{"formula": "dissociative electron attachment to gas-phase Ru(CO)₃(PH₃) producing Ru(CO)₃⁻ and PH₃", "xc": "PBE0-D3(BJ)//ωB97X-D3(BJ)", "remark": "not checked against measurements", "thermochemical threshold energy at 0 K [eV]": -0.19}
{"formula": "SiO₂ on (111) silicon", "case": "O atom (bonded to 2 Si at 1.60 to 1.65 Å with an angle of 151°; 3.9 Å from the defect's centre; 0.9 Å into the amorphous SiO2 from the interface) at a Si dangling bond (backed by three Si, a centre of the Pb family) (charge 0; spin moment 1 μB; 0.8 Å into the Si from the interface) in a stack", "xc": "PBEsol ΔSCF on HSE06 geometries", "remark": "atoms' shifts narrowly missed their lab check; one small model of the interface; the mean of any spin-split line", "core-level O 1s binding-energy shift (relative to the mean line inside the amorphous SiO2 without the defect) [eV]": -0.93}
{"formula": "Pt(MeCp)Me3 adsorbed on Si(110), with one H on each top Si atom", "case": "coverage 0.80 per nm², intact", "xc": "RPBE-D3//r2SCAN+rVV10", "remark": "not checked against measurements", "adsorption energy (negative if bound) [eV]": -0.49}
{"formula": "gallium arsenide", "sg": "F4̄3m, No. 216", "case": "(110) cleavage with H occupying interstitial sites on the fracture plane, 8.8 H per nm² or 2 per primitive cell of the plane, neutral cell, cut between atomic planes 2.00 Å apart, with Ga and As outermost on both sides", "xc": "r2SCAN", "remark": "the guests' form in the crystal is probably only metastable", "rigid separation energy (at a rigid opening of 0.25 Å) [J/m²]": 0.159, "rigid separation energy (at a rigid opening of 0.45 Å) [J/m²]": 0.424, "rigid separation energy (at a rigid opening of 0.6 Å) [J/m²]": 0.652, "rigid separation energy (at a rigid opening of 0.65 Å) [J/m²]": 0.729, "rigid separation energy (at a rigid opening of 0.9 Å) [J/m²]": 1.099, "rigid separation energy (at a rigid opening of 1.4 Å) [J/m²]": 1.671}
{"formula": "gas-phase ligand-exchange reaction MoOCl₄ + Al(CH₃)₃ → MoO(CH₃)Cl₃ + Al(CH₃)₂Cl", "xc": "CCSD(T)//ωB97X-D3(BJ)", "remark": "not checked against measurements", "reaction enthalpy at 298 K [kJ/mol]": -91.4}
{"formula": "(111) surface of aluminum carrying 3.6 F per nm² on the terrace", "case": "etch step *AlF + *F → AlF2(g) (the Al is an adatom, and takes F from the terrace), 1.10 nm² cell", "xc": "r2SCAN+rVV10", "remark": "not checked against measurements; a lower path may exist; the saddle may be that of another motion", "activation barrier [eV]": 0.18, "reverse barrier (from the adsorbed products) [eV]": 0.69}
{"formula": "loss of one H atom from adsorbed CH₃CCH₂ to the surface, forming CH₃CCH* and H*, on Al-terminated Al₃Ti(110)", "xc": "RPBE//rev-vdW-DF2", "remark": "not checked against measurements", "reaction energy (each species adsorbed separately) [eV]": 0.23}
{"formula": "clean Ru(0001)", "case": "reaction MoO2Cl2 → MoO2Cl2* (between the inhibitors) at a full inhibitor layer of bis(dimethylamino)dimethylsilane (bound by SiMe2(NMe2)2 → SiC6H17N2* + ½ H2; 1.9 per nm²), 1.57 nm² cell, gas at 10 Pa", "xc": "transition-state theory on r2SCAN+rVV10", "remark": "not checked against measurements; from a constrained structure, not a true saddle; the adsorbed precursor is ionized, so this holds only at about one per cell; the inhibitors move aside, over an unknown barrier; the top may be a constrained point on the way into the layer; with estimated vibrations", "Arrhenius activation energy of the reaction from the adsorbed state (400 °C) [eV]": 0.25, "log10 of the prefactor of the reaction from the adsorbed state in s⁻¹ (400 °C)": 12.2, "log10 of the rate constant of the reaction from the adsorbed state in s⁻¹ (400 °C)": 10.3}
{"formula": "cubic rock salt Al₀.₆₇Sc₀.₃₃N:O (O on 6.25% of anion sites) with compensating cation vacancies on 2.08% of cation sites", "case": "stress-free, one quasi-random Al31Sc16N45O3 cell", "xc": "r2SCAN+rVV10", "volume per cation site [Å³]": 18.67}
{"formula": "amorphous Ga2O3", "case": "O atom (bonded to 3 Ga; 2.66 Å from the defect) at an O vacancy (charge +2; the missing O was bonded to 3 Ga; nearest metals Ga at 1.8 Å, Ga at 2.2 Å, Ga at 2.4 Å, Ga at 2.4 Å and Ga at 3.2 Å)", "xc": "HSE06 on r2SCAN geometries", "remark": "such values missed their lab check; a learned potential made the glass; includes a lasting rearrangement of the glass", "quadrupole coupling C_Q of ¹⁷O [MHz]": 6.04}
{"formula": "gaseous MoCp(CO)", "case": "name: carbonyl(cyclopentadienyl)molybdenum", "xc": "PBE0-D3(BJ)//ωB97X-D3(BJ)", "remark": "a ground state's spin is unsure", "vertical ionization energy [eV]": 6.58, "adiabatic ionization energy [eV]": 6.41}
{"formula": "otherwise hydrogen-terminated 4H-SiC(0001) surface with steps one bilayer high", "case": "reaction F* + H* → HF(g) (recombinative desorption) at two neighbouring atoms of a step's edge (C-F and C-H), 2.62 nm² cell", "xc": "transition-state theory on r2SCAN+rVV10", "remark": "this method missed its lab check on barriers; a higher saddle may lie on the way; a spin crossing wasn't calculated; other bonds change too; the surface rearranged as it relaxed", "log10 of the rate constant of crossing the barrier in s⁻¹ (1100 °C)": 3.3, "log10 of the rate constant of crossing the barrier in s⁻¹ (1350 °C)": 5.1, "log10 of the rate constant of crossing the barrier in s⁻¹ (1600 °C)": 6.4}